Relaxed structures from a DFT study of Be on Ga's site at the Ga core of the perfect 60° dislocation in GaAs (F-43m)

They can include metastable forms and reference structures, such as a clean host or a free molecule. Learned potentials proposed many of the starting structures, and made any amorphous part.

The defect in the dipole's cell (As288BeGa287, charge +1), relaxed in r2SCAN:
576
Lattice="18.9511 -19.7375 -0.8986 22.6495 19.7375 0.508 0 0 16.0337" pbc="T T T"
As 24.843 -0.407 -0.227
As 23.024 -3.693 0.007
Ga 18.337 -2.875 -0.01
Ga 25.335 -2.846 0.01
Ga 23.188 -6.16 0.137
As 16.096 -3.75 0.079
As 20.64 -16.86 0.209
Ga 23.021 -16.023 0.204
As 23.188 -13.555 0.234
Ga 25.554 -12.761 0.249
As 25.608 -10.269 0.228
Ga 20.93 -9.447 0.219
As 20.879 -6.983 0.158
As 27.961 -6.913 0.204
Ga 16.268 -6.192 0.218
As 30.339 -3.427 0.186
Ga 16.109 -16.039 0.265
As 16.272 -13.583 0.328
Ga 18.576 -12.74 0.264
As 18.625 -10.282 0.266
Ga 27.956 -9.433 0.269
Ga 30.303 -5.982 0.271
Ga 14.065 -9.483 0.384
As 14.01 -7.059 0.387
Ga 11.643 -3.016 0.408
As 11.136 -0.642 0.38
As 11.782 -10.294 0.514
Ga 32.875 -2.731 0.493
Ga 9.474 -6.372 0.619
As 7.162 -7.056 0.727
As 9.471 -3.989 0.746
As 40.425 -0.436 0.664
As 33.485 -0.31 0.735
Ga 35.892 0.439 0.691
As 36.448 2.864 0.838
Ga 5.172 -2.856 0.877
Ga 1.194 0.44 1.047
As 29.832 3.144 1.043
Ga 32.089 3.958 1.004
Ga 34.431 7.037 0.96
As 5.707 -0.439 1.072
Ga 8.132 0.335 1.066
As 8.82 2.747 1.137
As 32.121 6.349 1.06
As 11.316 6.006 1.25
Ga 27.595 7.042 1.197
Ga 29.812 10.272 1.163
Ga 11.357 3.455 1.265
Ga 13.653 6.926 1.328
As 13.659 9.447 1.275
As 27.527 9.471 1.256
Ga 25.336 13.585 1.341
Ga 25.492 3.731 1.378
As 18.409 6.153 1.412
As 25.328 6.182 1.361
Ga 20.718 6.979 1.407
As 20.673 9.443 1.379
Ga 16.004 10.272 1.35
Ga 22.98 10.277 1.352
As 23.031 12.736 1.382
As 16.066 12.76 1.355
Ga 18.426 13.556 1.397
As 25.507 16.039 1.422
As 14.446 -0.537 1.545
As 16.257 2.837 1.465
As 23.239 2.866 1.508
Ga 18.563 3.687 1.497
As 18.623 16.022 1.459
Ga 20.995 16.863 1.466
Ga 16.678 0.39 1.668
Ga 23.631 0.427 1.731
As 21.369 -0.433 1.75
As 28.279 -0.338 1.765
As 19.52 -3.709 2.017
Ga 21.801 -2.874 1.98
Ga 30.247 0.982 2.025
As 26.612 -3.643 2.059
Ga 14.93 -2.922 2.065
Ga 28.957 -2.744 2.117
Ga 19.528 -16.023 2.219
Ga 22.038 -12.731 2.238
As 22.094 -10.264 2.226
Ga 24.426 -9.446 2.221
As 17.421 -7.01 2.224
As 24.393 -6.969 2.157
Ga 19.702 -6.166 2.153
Ga 26.722 -6.125 2.182
As 17.191 -16.885 2.258
As 19.707 -13.563 2.262
Ga 15.174 -12.731 2.343
As 29.12 -10.314 2.292
Ga 17.483 -9.458 2.273
As 31.478 -6.883 2.306
As 15.198 -10.295 2.374
Ga 12.87 -6.265 2.408
As 12.746 -3.852 2.393
Ga 10.635 -9.526 2.54
Ga 33.855 -6.119 2.453
As 34.015 -3.634 2.504
As 10.613 -7.126 2.598
Ga 36.448 -2.863 2.568
As 36.962 -0.43 2.684
Ga 39.342 0.417 2.675
Ga 6.076 -6.211 2.753
Ga 8.462 -3.092 2.791
Ga 32.529 0.732 2.779
As 6.161 -3.779 2.857
Ga 35.439 3.789 2.854
As 35.533 6.21 2.945
As 2.269 -0.414 3.046
As 33.15 3.085 2.976
As 9.046 -0.725 3.093
Ga 4.647 0.438 3.074
As 5.201 2.866 3.106
Ga 7.651 3.625 3.135
Ga 28.781 3.888 3.13
Ga 30.993 7.105 3.087
As 30.963 9.509 3.148
As 7.759 6.116 3.16
As 28.715 6.299 3.223
Ga 10.14 6.895 3.233
As 12.669 2.709 3.309
Ga 12.489 10.324 3.258
Ga 26.403 10.29 3.273
As 26.43 12.731 3.328
Ga 13.147 0.241 3.429
As 26.604 2.917 3.428
Ga 14.992 3.64 3.425
As 14.881 6.125 3.356
As 21.889 6.159 3.418
Ga 17.21 6.967 3.401
Ga 24.174 7 3.36
As 17.182 9.444 3.364
As 24.117 9.452 3.351
Ga 19.512 10.262 3.382
As 19.575 12.73 3.4
Ga 21.904 13.563 3.394
Ga 24.434 16.888 3.44
As 19.779 2.861 3.525
Ga 22.061 3.703 3.495
As 22.1 16.023 3.461
As 17.901 -0.44 3.719
Ga 20.166 0.413 3.714
Ga 27.053 0.504 3.719
As 24.828 -0.427 3.78
As 23.018 -3.702 4.015
Ga 18.338 -2.874 3.999
Ga 25.328 -2.863 4.018
Ga 23.185 -6.167 4.145
As 16.097 -3.749 4.088
As 20.638 -16.86 4.218
Ga 23.02 -16.023 4.213
As 23.188 -13.556 4.243
As 25.608 -10.27 4.236
Ga 20.928 -9.45 4.227
As 20.876 -6.987 4.166
As 27.96 -6.915 4.211
Ga 16.269 -6.191 4.227
As 30.339 -3.431 4.194
Ga 16.106 -16.039 4.271
As 16.27 -13.583 4.335
Ga 25.554 -12.761 4.257
Ga 18.575 -12.741 4.272
As 18.623 -10.284 4.274
Ga 27.956 -9.434 4.277
Ga 30.303 -5.986 4.278
Ga 14.067 -9.482 4.393
As 14.012 -7.058 4.395
Ga 11.644 -3.014 4.417
As 11.136 -0.641 4.389
As 11.783 -10.292 4.523
Ga 32.875 -2.735 4.501
Ga 9.475 -6.37 4.628
As 7.163 -7.054 4.735
As 40.422 -0.435 4.672
As 33.486 -0.311 4.737
Ga 35.895 0.441 4.697
As 9.471 -3.987 4.755
As 36.443 2.866 4.842
Ga 5.173 -2.856 4.885
Ga 32.133 3.964 5.017
Ga 34.438 7.039 4.971
As 5.708 -0.439 5.08
Ga 8.132 0.335 5.074
Ga 1.192 0.44 5.055
As 8.821 2.747 5.145
As 32.126 6.353 5.076
As 29.894 3.111 5.154
Ga 27.574 7.063 5.247
Ga 29.817 10.275 5.174
Ga 11.358 3.456 5.274
As 11.316 6.006 5.258
Ga 13.653 6.926 5.336
As 13.659 9.447 5.284
As 27.526 9.486 5.269
Ga 25.337 13.583 5.347
Ga 25.462 3.739 5.427
As 18.41 6.153 5.42
As 25.319 6.185 5.368
Ga 20.718 6.98 5.417
As 20.674 9.442 5.388
Ga 16.004 10.272 5.358
Ga 22.98 10.277 5.361
As 23.032 12.736 5.39
As 16.066 12.761 5.363
Ga 18.426 13.557 5.405
As 25.508 16.038 5.429
As 16.259 2.838 5.473
As 23.22 2.86 5.523
Ga 18.566 3.687 5.504
As 18.623 16.023 5.467
Ga 20.995 16.863 5.474
As 14.446 -0.537 5.553
Ga 16.679 0.391 5.676
Ga 23.629 0.421 5.742
As 21.367 -0.436 5.759
As 28.272 -0.358 5.782
As 19.518 -3.712 6.026
Ga 21.799 -2.878 5.989
As 26.607 -3.653 6.068
Ga 14.931 -2.922 6.073
Ga 28.955 -2.766 6.128
Ga 30.265 0.906 6.073
Ga 19.525 -16.024 6.228
Ga 22.037 -12.732 6.247
As 22.093 -10.266 6.235
Ga 24.425 -9.449 6.23
As 17.421 -7.011 6.232
As 24.391 -6.973 6.166
Ga 19.701 -6.168 6.162
Ga 26.72 -6.133 6.192
As 17.186 -16.884 6.267
As 19.706 -13.564 6.27
As 29.119 -10.315 6.3
Ga 17.483 -9.459 6.282
As 31.478 -6.885 6.314
Ga 15.176 -12.732 6.353
As 15.198 -10.296 6.384
Ga 12.871 -6.264 6.416
As 12.747 -3.851 6.402
Ga 10.638 -9.524 6.55
Ga 33.855 -6.12 6.462
As 34.015 -3.635 6.513
As 10.614 -7.125 6.607
Ga 36.449 -2.862 6.577
As 36.96 -0.429 6.693
Ga 39.341 0.418 6.683
Ga 6.077 -6.21 6.763
Ga 8.462 -3.091 6.8
Ga 32.562 0.725 6.796
As 6.161 -3.778 6.866
Ga 35.45 3.786 6.869
As 33.162 3.081 6.996
As 35.535 6.208 6.956
As 9.046 -0.724 7.101
As 2.27 -0.416 7.053
Ga 4.647 0.438 7.082
As 5.201 2.866 7.114
Ga 7.651 3.624 7.143
Ga 30.998 7.109 7.105
Ga 28.77 3.898 7.191
As 7.759 6.116 7.168
As 28.718 6.306 7.246
Ga 10.14 6.894 7.241
As 30.965 9.512 7.16
As 12.671 2.71 7.317
Ga 12.49 10.322 7.266
Ga 26.4 10.299 7.29
As 26.429 12.737 7.338
Ga 13.148 0.241 7.437
As 26.603 2.911 7.445
Ga 14.994 3.64 7.434
As 14.881 6.125 7.365
As 21.888 6.158 7.428
Ga 17.211 6.966 7.41
Ga 24.171 7.001 7.378
As 17.183 9.444 7.372
As 24.117 9.452 7.361
Ga 19.513 10.262 7.391
As 19.575 12.729 7.407
Ga 21.904 13.563 7.403
Ga 24.436 16.886 7.448
As 19.773 2.858 7.537
Ga 22.053 3.702 7.513
As 22.101 16.023 7.469
As 17.9 -0.441 7.727
Ga 20.165 0.412 7.723
Ga 27.051 0.495 7.738
As 24.826 -0.431 7.791
As 23.016 -3.705 8.024
Ga 18.337 -2.875 8.007
Ga 25.327 -2.868 8.029
As 16.096 -3.75 8.096
As 20.638 -16.86 8.224
Ga 23.02 -16.024 8.22
As 25.607 -10.271 8.245
Ga 20.928 -9.451 8.236
As 20.875 -6.989 8.175
As 27.96 -6.918 8.221
Ga 16.268 -6.192 8.236
Ga 23.184 -6.169 8.154
As 30.339 -3.435 8.205
Ga 16.106 -16.039 8.284
As 16.271 -13.584 8.346
As 23.187 -13.556 8.251
Ga 25.553 -12.762 8.266
Ga 18.575 -12.742 8.281
As 18.623 -10.284 8.283
Ga 27.955 -9.436 8.286
Ga 30.303 -5.989 8.288
Ga 14.067 -9.483 8.402
As 14.011 -7.059 8.404
Ga 11.644 -3.014 8.425
As 11.136 -0.64 8.398
As 11.784 -10.293 8.533
Ga 32.877 -2.739 8.512
Ga 9.476 -6.37 8.638
As 7.163 -7.053 8.745
As 40.423 -0.435 8.679
Ga 35.902 0.44 8.712
As 9.471 -3.987 8.764
As 33.495 -0.317 8.759
Ga 5.173 -2.856 8.894
As 36.443 2.866 8.861
Ga 32.133 3.961 9.035
Ga 34.438 7.038 8.981
As 5.707 -0.439 9.089
Ga 8.131 0.335 9.083
Ga 1.193 0.439 9.062
As 32.127 6.35 9.09
As 8.821 2.747 9.153
As 29.896 3.111 9.194
Ga 29.817 10.275 9.187
Ga 11.358 3.455 9.282
As 11.316 6.005 9.267
Ga 13.653 6.926 9.344
Ga 27.572 7.068 9.273
As 13.659 9.447 9.292
As 27.525 9.489 9.281
As 18.41 6.152 9.429
As 25.319 6.182 9.381
Ga 20.719 6.979 9.429
As 20.674 9.442 9.397
Ga 16.004 10.272 9.366
Ga 22.98 10.277 9.373
As 23.031 12.736 9.399
As 16.066 12.76 9.371
Ga 18.426 13.556 9.413
Ga 25.337 13.581 9.361
As 25.508 16.037 9.44
As 16.259 2.838 9.483
As 23.223 2.86 9.535
Ga 18.567 3.687 9.518
Ga 25.467 3.736 9.453
As 18.624 16.022 9.474
Ga 20.996 16.863 9.482
As 14.447 -0.537 9.562
Ga 16.679 0.39 9.685
As 21.367 -0.437 9.768
As 28.271 -0.359 9.796
Ga 23.629 0.42 9.755
As 19.518 -3.712 10.034
Ga 21.799 -2.878 9.999
As 26.607 -3.654 10.078
Ga 14.931 -2.922 10.082
Ga 28.954 -2.767 10.138
Ga 30.265 0.9 10.095
Ga 19.528 -16.024 10.236
As 22.093 -10.266 10.243
Ga 24.425 -9.45 10.239
As 17.421 -7.011 10.241
As 24.391 -6.973 10.175
Ga 19.701 -6.168 10.171
Ga 26.719 -6.133 10.201
As 17.192 -16.885 10.275
As 19.707 -13.564 10.279
Ga 22.038 -12.732 10.255
As 29.119 -10.315 10.31
Ga 17.482 -9.46 10.291
As 31.478 -6.885 10.324
Ga 15.174 -12.733 10.363
As 15.197 -10.297 10.393
Ga 12.871 -6.265 10.425
As 12.747 -3.851 10.411
Ga 33.856 -6.122 10.47
As 34.017 -3.638 10.522
Ga 10.636 -9.525 10.559
As 10.614 -7.126 10.616
Ga 36.451 -2.864 10.585
As 36.968 -0.432 10.704
Ga 39.346 0.417 10.692
Ga 6.076 -6.211 10.773
Ga 8.462 -3.093 10.809
Ga 32.566 0.725 10.815
As 6.161 -3.779 10.875
Ga 35.438 3.785 10.886
As 33.147 3.084 11.023
As 35.533 6.207 10.968
As 9.046 -0.725 11.11
As 2.269 -0.414 11.062
Ga 4.646 0.438 11.09
As 5.201 2.866 11.122
Ga 30.992 7.105 11.121
Ga 7.651 3.624 11.152
As 7.759 6.116 11.177
Ga 10.139 6.894 11.25
As 30.964 9.509 11.17
As 12.669 2.709 11.326
Ga 28.791 3.891 11.253
As 28.714 6.303 11.263
Ga 12.489 10.322 11.275
Ga 26.404 10.288 11.31
Ga 13.147 0.24 11.445
Ga 14.991 3.639 11.442
As 14.881 6.124 11.373
As 21.891 6.157 11.439
Ga 17.21 6.966 11.419
Ga 24.175 6.999 11.395
As 17.182 9.444 11.38
As 24.117 9.451 11.37
Ga 19.512 10.262 11.4
As 19.574 12.729 11.416
As 26.43 12.73 11.351
Ga 21.903 13.563 11.412
As 19.782 2.86 11.548
As 26.609 2.915 11.466
Ga 22.066 3.701 11.532
As 22.1 16.023 11.478
Ga 24.434 16.888 11.456
As 17.901 -0.44 11.736
Ga 20.167 0.413 11.733
As 24.826 -0.429 11.801
Ga 27.053 0.499 11.757
As 23.017 -3.703 12.033
Ga 18.338 -2.874 12.016
Ga 25.327 -2.863 12.038
As 16.096 -3.749 12.105
As 20.64 -16.86 12.234
Ga 23.02 -16.023 12.229
Ga 20.929 -9.45 12.245
As 20.875 -6.988 12.184
As 27.961 -6.915 12.23
Ga 16.268 -6.191 12.244
Ga 23.185 -6.167 12.162
As 30.341 -3.43 12.214
Ga 16.11 -16.04 12.29
As 23.188 -13.556 12.26
Ga 25.554 -12.761 12.275
Ga 18.576 -12.742 12.289
As 18.623 -10.284 12.291
As 25.608 -10.27 12.254
Ga 27.956 -9.434 12.295
Ga 30.303 -5.985 12.297
As 16.272 -13.584 12.354
Ga 14.066 -9.482 12.411
As 14.011 -7.059 12.413
Ga 11.643 -3.015 12.434
As 11.136 -0.642 12.406
As 11.783 -10.293 12.542
Ga 32.88 -2.737 12.518
Ga 9.474 -6.372 12.646
As 40.424 -0.436 12.689
Ga 35.904 0.436 12.72
As 7.162 -7.056 12.754
As 9.471 -3.989 12.772
As 33.502 -0.32 12.772
Ga 5.172 -2.856 12.902
As 36.451 2.862 12.866
Ga 34.432 7.039 12.99
As 5.707 -0.439 13.097
Ga 8.131 0.335 13.091
Ga 1.194 0.44 13.072
Ga 32.087 3.961 13.058
As 32.124 6.352 13.107
As 8.82 2.747 13.162
Ga 29.813 10.272 13.198
As 29.824 3.221 13.33
Ga 11.357 3.455 13.29
As 11.315 6.005 13.275
Ga 27.599 7.037 13.326
As 13.659 9.447 13.301
As 27.53 9.467 13.297
As 18.409 6.152 13.437
As 25.327 6.179 13.389
Ga 13.653 6.926 13.353
Ga 20.719 6.979 13.436
As 20.673 9.442 13.405
Ga 16.004 10.271 13.375
Ga 22.979 10.276 13.381
As 23.031 12.736 13.407
As 16.066 12.76 13.38
Ga 18.426 13.556 13.422
Ga 25.336 13.584 13.367
As 25.507 16.039 13.447
As 16.257 2.837 13.49
Ga 18.563 3.686 13.523
Ga 25.504 3.731 13.503
As 18.623 16.022 13.484
Ga 20.996 16.863 13.491
As 14.445 -0.538 13.571
As 23.246 2.866 13.552
Ga 16.678 0.389 13.693
As 21.369 -0.433 13.776
As 28.281 -0.339 13.81
Ga 23.632 0.426 13.767
As 19.52 -3.709 14.043
Ga 21.801 -2.874 14.007
As 26.612 -3.644 14.086
Ga 14.929 -2.924 14.09
Ga 28.957 -2.745 14.142
Ga 30.243 0.985 14.074
Ga 19.528 -16.023 14.245
Ga 24.426 -9.447 14.247
As 17.422 -7.01 14.249
As 24.393 -6.969 14.183
Ga 19.702 -6.166 14.179
Ga 26.721 -6.125 14.209
As 17.192 -16.885 14.284
As 19.708 -13.563 14.288
Ga 22.039 -12.731 14.264
As 22.094 -10.264 14.252
As 29.119 -10.314 14.318
Ga 17.483 -9.458 14.299
As 31.478 -6.884 14.333
Ga 15.175 -12.731 14.37
As 15.198 -10.296 14.401
Ga 12.866 -6.27 14.433
As 12.745 -3.855 14.419
Ga 33.856 -6.12 14.479
As 34.016 -3.637 14.532
Ga 10.625 -9.537 14.567
As 10.609 -7.135 14.624
Ga 36.449 -2.864 14.594
As 36.967 -0.432 14.714
Ga 39.345 0.417 14.702
Ga 6.076 -6.21 14.78
Ga 8.461 -3.092 14.817
Ga 32.532 0.727 14.806
As 6.161 -3.778 14.883
Ga 35.445 3.786 14.885
As 33.161 3.079 15.016
As 35.535 6.208 14.973
As 9.046 -0.725 15.118
As 2.269 -0.414 15.071
Ga 4.647 0.438 15.099
As 5.201 2.866 15.131
Ga 30.934 7.079 15.123
Ga 7.651 3.625 15.16
Be 28.777 3.903 15.239
As 7.759 6.116 15.185
As 30.954 9.488 15.177
As 12.669 2.709 15.334
As 28.716 6.134 15.268
Ga 10.14 6.894 15.258
Ga 12.489 10.323 15.284
Ga 26.403 10.297 15.307
As 14.88 6.124 15.381
As 21.89 6.158 15.445
Ga 17.209 6.966 15.427
Ga 24.178 6.997 15.394
As 17.182 9.444 15.389
As 24.118 9.451 15.377
Ga 19.512 10.262 15.408
As 19.575 12.729 15.425
As 26.429 12.736 15.356
Ga 21.903 13.563 15.42
Ga 13.147 0.241 15.454
As 26.767 2.997 15.468
Ga 14.991 3.639 15.45
Ga 22.056 3.7 15.529
As 22.1 16.023 15.486
Ga 24.434 16.888 15.465
As 19.774 2.859 15.553
As 17.9 -0.44 15.744
Ga 20.165 0.413 15.74
Ga 27.054 0.568 15.749
